Calculations on AgInSO (P2/m, No. 10) with DFT-r2SCAN yield a volume of 17.7 Å³ per atom.
Calculations on the ordered AlP0.75As0.25 (11-20) surface (P3m1, No. 156) (9.7 Å thick film) with MS-PBEl yield an ionization potential of 5.72 eV.
Calculations on Ag2ZnAsSe3S (P1, No. 1) with DFT-r2SCAN yield a calculated band gap of 0.00 eV.
With PET-OMAD-S (machine-learned potential), we obtain for Al_i[0] in La2CuAl3 (P63/mmc, No. 194) (relative to the pure elements, supercell of 36 atoms) a formation energy of 1.72 eV.
With DFT-PBEsol, we obtain for VPdAu (I4mm, No. 107) a lowest optical phonon at the zone centre (negative if imaginary) of 98.71 cm⁻¹.
With DFT-PBEsol, we obtain for the (0001) surface of MgFe6Ge4 (R-3m) (6.5 Å film) a net magnetic moment of 0.96 μB per atom.
With DFT-r2SCAN, we obtain for the Hf5Mn4Fe (110) surface (P4/mmm, No. 123) (8.8 Å thick film) a work function of 4.16 eV.
Calculations on a slab cut parallel to the (0001) plane of Nb4W3 (approximately 13 Å thick, {111} in cubic notation, with molybdenum replacing the outermost tungsten) with DFT-HSE06 (remark: doubtful) yield a density of states within about 0.2 eV of the Fermi level of 0.628 states/eV per atom.